Simulation summary

ωB97M-V//ωB97X-D3(BJ) run on dissociation of an isolated FeOBr molecule into FeO and Br⁻ upon capture of a free electron (remark: not checked against measurements; the double hybrid and the other functionals disagree) finished: 0 K thermochemical threshold energy = 0.07 eV
r²SCAN+rVV10 run on monoclinic (P21/c) HfO2 with Al on 12.5% of the cation sites, Ge on 6.25% of the cation sites and compensating vacancies on 3.12% of the O sites, stress-free, one quasi-random Hf26Al4Ge2O62 cell finished: average AIM (Bader) charge of Al = 2.59 e, average AIM (Bader) charge of Hf = 2.72 e, average AIM (Bader) charge of Ge = 2.51 e, average AIM (Bader) charge of O = -1.39 e
r²SCAN+rVV10 run on HCl adsorbed on Si(111) with monolayer CH₃ termination of the top Si atoms, coverage 0.87 per nm², intact finished: q_ads (Bader, net) = -0.02 e, adsorption-induced vacuum level shift = 0.35 eV
r²SCAN run on InGaZnO₄ in the amorphous phase, O atom (bonded to 1 In, 1 Ga and 1 Zn; to 2 In, 1 Ga and 1 Zn without the defect; 2.68 Å from the defect) at interstitial H (charge -1; as a hydroxyl; nearest metals In at 2.5 Å, Ga at 2.6 Å, Ga at 2.7 Å, In at 2.8 Å and Ga at 2.9 Å) (remark: not checked against measurements; a learned potential made the glass; metals trap two of the electrons, and in HSE06 such forms are almost never as stable as charge +1; without the cell's charged background, about 0.2 eV higher per unit of positive charge; with the core hole its sign may differ) finished: ΔE_B(O 1s, initial state) with respect to the pristine-film O average = -0.10 eV, O 1s binding energy shift in the initial-state approximation, relative to the same atom without the defect = -0.13 eV